Computed values

Compound & Space group & System & Method & Result \\
\hline
monoclinic VGe2O6 & C2/c & - & r²SCAN & arithmetic mean of the Voigt and Reuss shear moduli 52.47 GPa; isotropic Young's modulus in the Voigt–Reuss–Hill (VRH) scheme 132.5 GPa; maximum atom-resolved spin moment 0.848 μ_B; Poisson's ratio (Voigt–Reuss–Hill average) 0.263; longitudinal wave velocity of the polycrystalline aggregate 6.168 km/s; transverse sound velocity vt of the polycrystalline aggregate 3.497 km/s \\
Ru3Ir2Ni & P3m1 & (11-20) surface, 5.4 Å film & HSE & DOS within ~0.2 eV of EF 0.978 states/eV per atom \\
In5PAs4 & I4/mmm & (001) surface, 14.0 Å film & GGA-PBEsol & E_vac − EF 4.61 eV \\
tetragonal ZrGeO4 & I4_1/a & (101) surface plane, 8.8-Å-thick slab & rigid-ion Morse (force field) & surface energy σ 2.18 J m⁻² \\